LDA on r²SCAN+rVV10 geometries run on isolated slab of 6 cation layers cleaved from bulk rutile TiO₂ (P42/mnm) along the (110) plane, 2×1 cell, bare, 2 Sm on Ti sites and 1 O vacancy per 38 Å² cell, dopants in the middle layers (remark: not checked against measurements) finished: solution energy (taking up bixbyite Sm2O3 and giving off rutile TiO2) = 0.734 eV per Sm, magnitude of the change on doping in the vacuum-level step = 0.45 eV
PBE0-D3(BJ)/SMD//B3LYP-D4 run on the aqueous cleavage of the Hf-N bond of Hf(NH2)3-NHHf(NH2)3 (a cluster model of a nitrogen-rich nitride of Hf) by OH⁻, 3 further explicit waters, etchant at 1 mol/L, hydrolysis (remark: this method missed its lab check; the metal has fewer neighbors than in many solids, so may react far more easily than its film; the metal may hold too few waters; ωB97M-V's barriers on metals are below measured ones; forms with a further bridge, which can be much lower, were left out) finished: Gibbs energy barrier at 25 °C (largest rise from the reactants or any minimum reached first) = 48.1 kJ/mol, log10 of the Eyring rate per bond in s⁻¹ (25 °C, 1 mol/L of etchant) = 4.4